{"formula": "rhombohedral Be₉Co₂B", "sg": "R3m", "xc": "r2SCAN", "G-modulus [GPa]": 164, "E-modulus [GPa]": 373}
{"formula": "orthorhombic CuNaO₂", "sg": "Pmmn", "xc": "r2SCAN+U", "G-modulus [GPa]": 40, "E-modulus [GPa]": 101}